crystal & symmetry & case & observed & method & remark & result \\
\hline
PbNi3O4 & P4/nmm & - & - & r²SCAN+U & - & shear modulus 36 GPa; Young's modulus 93 GPa \\
YB3C3 & P6322 & - & - & HSE06 hybrid DFT & - & theoretical band gap 0.0 eV \\
titanium(IV) oxide & I4/mmm & - & TiO2 (rutile, P42/mnm): bulk modulus = 209 GPa (ultrasonic) & r²SCAN+U & - & bulk modulus 102 GPa \\
Y3Pd2 & P4/mbm & (221) surface & - & r2SCAN meta-GGA & - & surface energy 1.1 J/m2 \\
B20 ruthenium monosilicide & - & temperature: 300, doping: 20 & - & r²SCAN with spin-orbit coupling & - & conductivity mass with 10²⁰ electrons per cm³ at 300 K 1.60 mₑ; peak power factor with electrons at 300 K for 10 fs 63.0 μW/(cm K²); peak power factor with electrons at 300 K for 10 fs along the best axis 63.0 μW/(cm K²); conductivity mass with 10²⁰ holes per cm³ at 300 K 1.99 mₑ; peak power factor with holes at 300 K for 10 fs 20.0 μW/(cm K²); peak power factor with holes at 300 K for 10 fs along the best axis 20.0 μW/(cm K²) \\
MgHf16Ni31Al16 & I-43m & - & - & r2SCAN meta-GGA & - & shear modulus 46 GPa; Young's modulus 127 GPa \\
Ta6RhGa & Pm-3 & - & - & r2SCAN meta-GGA & - & shear modulus 100 GPa; Young's modulus 259 GPa \\
Au4Al3 & I4/mmm & - & - & r2SCAN meta-GGA & - & formation energy -0.4 eV/atom \\
Bi15AuO8F32 & P1 & - & - & r²SCAN+rVV10 & - & volume 14 Å³/atom \\
pyrochlore In2Ru2O7 & - & point defect He_i & - & r2SCAN meta-GGA & - & binding energy of one added He atom -1.29 eV; volume that one added He atom takes up 3.0 Å³; change of the cell's net moment with one He atom added 0.00 μB \\
BiAs3O6 & P-1 & - & - & HSE06 hybrid DFT & - & theoretical least direct gap 4.10 eV; theoretical band gap with spin-orbit coupling 3.30 eV; density 4.55 g/cm³; energy above competing phases 52 meV/atom \\
(100) NiZnAs surface & P-42m & spin polarisation off & - & r2SCAN meta-GGA & perhaps lowered by a distortion & surface energy 0.8 J/m2 \\
VO2F·H2O & P1 & - & - & r²SCAN+rVV10 & - & density 3.08 g/cm³; energy above competing phases 10 meV/atom; cohesive energy 4.71 eV/atom \\
NiSi & Pmmn & - & - & r2SCAN meta-GGA & - & magnetic moment 0.0 μB/atom \\
Li2TlZn4GaS8 & P-42m & - & - & r²SCAN+rVV10 & - & magnetic moment 0.0 μB/atom \\
Be2SeS & I-42d & - & - & HSE06 hybrid DFT & - & theoretical least direct gap 3.67 eV; density 3.43 g/cm³; energy above competing phases 10 meV/atom \\